According to GGA-PBE, BaCaTi2O6 [P4/mmm, no. 123] (-0.8% uniaxial strain along [110]) (remark: doubtful) has a hole mass (harmonic mean over directions) of 1.245 m_e.

At the GGA-PBE level, Al2GaP2As [P3m1, no. 156] (-1.5% biaxial strain in the (10-10) plane) shows a hole mass (harmonic mean over directions) of 0.214 m_e, an energy relative to the unstrained cell of 5.002 meV/atom and a mean in-plane stress, positive in tension of -2.440 GPa.

At the DFT-LDA level, Cd5S4Se [Imm2, no. 44] shows a hole mass (harmonic mean over directions) of 0.210 m_e.

According to LAK, In2BN3 [P3m1, no. 156] has a hole mass (harmonic mean over directions) of 0.292 m_e.